First-principles data

* zinc blende silicon carbide, Mo-for-C substitution (Mo_C), relaxed off-site Mo configuration, +2 charge state: PBEsol (remark: from a small supercell, whose images affect the defect strongly) on-site IFC of Mo (softest axis) 15.2 eV/Å², on-site IFC of Mo (intermediate axis) 31.0 eV/Å², on-site force constant of Mo along the stiffest direction 31.0 eV/Å²
* oxygen vacancy with 2 incorporated hydrogen atoms near the interface of amorphous HfO2 on amorphous InGa3Zn2O8, 1.0 Å from interface 1 on the amorphous HfO2 side: HISS (remark: one site in one model; a metastable level in HSE06; the passivant doesn't stay bonded at the defect; the same calculation in HSE06 missed its lab check) defect level (+3/+2) above EV of a-InGa3Zn2O8 1.36 eV
* C2/m β-Ga2O3 with 5.56% Br-for-O substitution (3.2×10²¹ dopants per cm³), periodic array of neutral dopants, site beside 3 Ga (1 of them tetrahedral), at the undoped r2SCAN lattice, no spin-orbit coupling: r2SCAN (remark: not checked against measurements; forms that distort the whole host were lower) Fermi level relative to the conduction band minimum in the rigid-band model of the undoped host with the same number of electrons 1.895 eV, electronic density of states at EF from the undoped band structure, rigidly filled with the same number of conduction electrons 3.6e+21 per eV per cm³
* gaseous Ir(iPr-fmd)3, iPr-fmd: N,N'-diisopropylformamidinato: ωB97M-V//PBE0-D3(BJ) spin multiplicity of the lowest-energy spin state 1